intermetallic Mn2Fe3Al3(010) surface (No. 71)
functional: DFT (r2SCAN)
surface energy γ: 1.81 J/m²

Ti2AlC MAX phase (P63/mmc), (20-21) surface
functional: DFT (r2SCAN)
surface energy γ: 2.19 J/m²

Lu2Mo4O15 (P21/c), (111) surface
functional: DFT (r2SCAN)
surface energy γ: 0.54 J/m²

intermetallic AgSn4(111) surface (No. 68)
functional: DFT (r2SCAN)
surface energy γ: 0.42 J/m²

silver cadmium tin telluride (Ag2CdSnTe4) (No. 82), (101) surface plane
functional: r2SCAN+rVV10
surface energy γ: 0.38 J/m²

ordered Ba0.5Sr0.5PbO3(100) surface (No. 26)
functional: DFT (r2SCAN)
remark: may be polar
surface energy γ: 0.87 J/m²

N (nitrogen) (No. 136), (001) surface plane
functional: r2SCAN+rVV10
surface energy γ: 0.05 J/m²

InSbSe(001) surface (No. 62)
functional: r2SCAN+rVV10
surface energy γ: 0.46 J/m²

HfPtAu (P4/nmm), (111) surface
functional: DFT (r2SCAN)
surface energy γ: 1.68 J/m²

GdRuGa3 (Pm-3m), (210) surface
functional: r2SCAN+rVV10
surface energy γ: 1.76 J/m²

strontium palladium arsenide (Sr2Pd4As3) (No. 119), (001) surface plane
functional: DFT (r2SCAN)
surface energy γ: 0.90 J/m²

AsTeSe(51-2) surface (No. 12)
functional: r2SCAN+rVV10
surface energy γ: 0.26 J/m²

yttrium copper aluminum silicide (Y3CuAl3Si2) (No. 189), (21-30) surface plane
functional: DFT (r2SCAN)
surface energy γ: 1.29 J/m²

Mg3WN4 (Pmn21), (110) surface
functional: DFT (r2SCAN)
surface energy γ: 1.28 J/m²

HgAg2SiSe3S(230) surface (No. 31)
functional: DFT (r2SCAN)
surface energy γ: 0.23 J/m²

intermetallic Mo3Al8(112) surface (No. 12)
functional: DFT (r2SCAN)
surface energy γ: 1.92 J/m²

HfZr2C2 (C2/m), (10-1) surface
functional: DFT (r2SCAN)
surface energy γ: 1.96 J/m²

intermetallic Hf3Co8Cu(0001) surface (No. 160)
functional: DFT (r2SCAN)
surface energy γ: 2.30 J/m²

chalcopyrite SnMgAs2(211) surface (No. 122)
functional: r2SCAN+rVV10
surface energy γ: 0.84 J/m²

tetragonal sodium thiophosphate(001) surface (No. 114)
functional: DFT (r2SCAN)
surface energy γ: 0.34 J/m²

Cu2ZnSnTe2Se2 (P1), (21-1) surface
functional: r2SCAN+rVV10
remark: may be polar
surface energy γ: 0.52 J/m²

Y3GeTe2(103) surface (No. 71)
functional: r2SCAN+rVV10
surface energy γ: 0.77 J/m²

Sb2OTe2(113) surface (No. 129)
functional: r2SCAN+rVV10
remark: perhaps lowered by a distortion
surface energy γ: 0.15 J/m²

As4O5Cl2 (P21/c), (101) surface
functional: r2SCAN+rVV10
remark: perhaps lowered by a distortion
surface energy γ: 0.14 J/m²